reaction Ni(dmap)2(g) + 4 SiH2I2(g) → NiSi2(s) + 2 CH3N(CH3)CH2C(CH3)O(g) + 2 SiI4(g) + 5 H2(g), dmap: 1-dimethylamino-2-propoxide by ωB97M(2) with measured sublimation enthalpies and rev-vdW-DF2's formation energy of the solid (remark: the same calculation in ωB97M-V missed its lab check) → enthalpy of reaction at 298 K 0.26 eV
solid molybdenum formation via MoOCl$_{3}$(g) + 3/2 H$_{2}$(g) → Mo(s) + 1/2 O$_{2}$(g) + 3 HCl(g) by ωB97M(2) with measured sublimation enthalpies (remark: the same calculation in ωB97M-V missed its lab check) → enthalpy of reaction at 298 K 2.16 eV
reaction Ru(dmbd)(CO)3(g) + 3 HCHO(g) → Ru(s) + CH3CCH(g) + 3 C2H4(g) + 3 CO2(g), dmbd: 2,3-dimethylbutadiene by ωB97M-V with measured sublimation enthalpies (remark: this method missed its lab check) → enthalpy of reaction at 298 K -0.88 eV
reaction Ir(Me-amd)(CO)2(g) + 1/4 O2(g) → Ir(s) + CH3NC(CH3)NCH2(g) + 2 CO(g) + 1/2 H2O(g), Me-amd: N,N'-dimethylacetamidinate by ωB97M(2) with measured sublimation enthalpies (remark: the same calculation in ωB97M-V missed its lab check) → enthalpy of reaction at 298 K 1.29 eV
reaction Rh(acac)(CO)2(g) + 1/2 BH3(g) → Rh(s) + 1/2 BH2OC(CH3)(CHC(CH3)(O))(g) + 2 CHCOH(g) + 1/2 CO2(g), acac: acetylacetonate by ωB97M-V with measured sublimation enthalpies (remark: this method missed its lab check) → enthalpy of reaction at 298 K 3.34 eV
reaction Mo((CH3)3CN)2(N(CH3)2)2(g) + 4 SiH3Cl(g) → MoSi2(s) + 2 CH3C(CH2)CH3(g) + 2 CH3NCH2(g) + 2 SiCl2(g) + 8 H2(g) + N2(g) by ωB97M(2) with measured sublimation enthalpies and rev-vdW-DF2's formation energy of the solid (remark: the same calculation in ωB97M-V missed its lab check) → enthalpy of reaction at 298 K 3.72 eV
reaction 2 Ru(acac)2(CO)2(g) + 9 SiH2Cl2(g) → Ru2Si3(s) + 6 SiCl2(g) + 6 C2H2(g) + 12 CO(g) + 14 H2(g) + 6 HCl(g), acac: acetylacetonate by CCSD(T) with measured sublimation enthalpies and rev-vdW-DF2's formation energy of the solid → enthalpy of reaction at 298 K 33.04 eV
reaction 6 Al(CH3)3(g) + 1/2 [ScI3]2(g) → Al3Sc(s) + 3 AlI(g) + 18 CH3(g) by ωB97M(2) with measured sublimation enthalpies and rev-vdW-DF2's formation energy of the solid (remark: the same calculation in ωB97M-V missed its lab check) → enthalpy of reaction at 298 K 36.17 eV
reaction Ta(CH3O)5(g) + Si2H6(g) → TaSi2(s) + 5 CO(g) + 21/2 H2(g) by CCSD(T) with measured sublimation enthalpies and rev-vdW-DF2's formation energy of the solid → enthalpy of reaction at 298 K 6.61 eV